Simulation summary

barium strontium iron oxide BaSr2FeO5 in Immm, No. 71, ferromagnetic by GGA-PBEsol => volume 14.2 Å³/atom
Ti3HfNb2GeSi2 in Amm2 by r2SCAN meta-GGA => volume 16.4 Å³/atom
Cu-Zn-Ga compound CuZnGa2 in Cmcm, No. 63, -3% equibiaxial strain in (010) by HSE12+SOC => volume 15.2 Å³/atom
MnPt7 in I4/mmm, +1.5% uniaxial strain along [001] by GGA-PBEsol => net magnetic moment μ 0.00 μ_B/atom
La8P3NS3 in R-3m, No. 166, -1% equibiaxial strain in (10-10) by GGA-PBEsol => mean density of states in a window of roughly ±0.4 eV centred on E_F 0.597 states/eV per atom, strain energy per atom 1.999 meV per atom, mean in-plane stress σ_∥ (positive = tensile) -1.210 GPa
SrZnS2O8 in P-3, No. 147 by TASK => average electron effective mass 0.65 m_e
ZnWO4 in P2/c, +1% biaxial strain in the (010) plane by GGA-PBEsol => strain energy per atom 1.544 meV per atom, mean in-plane stress σ_∥ (positive = tensile) 2.476 GPa
Fe-Pt-Pd compound FePt6Pd in P4/mmm, No. 123 by MACE-MPA-0 (machine-learned potential) => Hill shear modulus 75.83 GPa, VRH-averaged elastic modulus E 205.7 GPa, single-crystal elastic constant C11 303.6 GPa, single-crystal elastic constant C12 204.6 GPa, single-crystal elastic constant C13 203.8 GPa, single-crystal elastic constant C33 313.9 GPa
Ba2SrBr6 in P-62m by HSE06 hybrid DFT => volume 32.8 Å³/atom
Fe-Co-Pt compound FeCo3Pt in P2_1/m, No. 11, pressurized to 8 GPa by GGA-PBEsol => volume 11.3 Å³/atom
FeGaI6 in Cm by MACE-MPA-0+D3(BJ) (machine-learned potential) => volume 40.2 Å³/atom
scandium iridium cobalt boride ScIrCoB2 in I-4m2, No. 119 by r2SCAN meta-GGA => formation energy from the elements -0.68 eV per atom